DFT results

When the recoil ejection of H2O from the surface of hydroxylated monoclinic HfO2(-111), with 2.3 terminal OH, 2.3 bridging OH and 2.3 H2O per nm² (kick along the outward normal to the group H2O as a whole, which has 1 O-Hf bond to the surface and whose O lies 0.25 Å below the highest atom, 1.31 nm² cell at 0 K, one trajectory after a recoil of 1.59 eV) is calculated with r2SCAN molecular dynamics (remark: may be off, as the trajectory didn't conserve energy well), the pull-back force on H2O at 13.3 fs is 1.05 eV/Å, the pull-back force on H2O at 29.8 fs is 0.59 eV/Å, the pull-back force on H2O at 49.3 fs is 0.38 eV/Å, the pull-back force on H2O at 71.8 fs is 0.22 eV/Å and the pull-back force on H2O at 100.3 fs is 0.09 eV/Å.